At the DFT (r2SCAN) level, BaLa2S4 in Fd-3m shows an orientationally averaged electronic relative permittivity ε_r,∞ of 4.471, a long-wavelength index of refraction (isotropic average) of 2.114 and a birefringence (n_e − n_o) of 0.000.
At the HLE16 level, KMgCuSe2 in P2/c (2 GPa) shows an orientationally averaged electronic relative permittivity ε_r,∞ of 3.871 and a long-wavelength index of refraction (isotropic average) of 1.967.
At the BLYP level, LiTiRhPb in F-43m (remark: doubtful) shows an orientationally averaged electronic relative permittivity ε_r,∞ of 26.02 and a long-wavelength index of refraction (isotropic average) of 5.101.
According to DFT (PBEsol), Li2PbSe3 in Imm2 (remark: doubtful) has an orientationally averaged electronic relative permittivity ε_r,∞ of 8.950 and a long-wavelength index of refraction (isotropic average) of 2.992.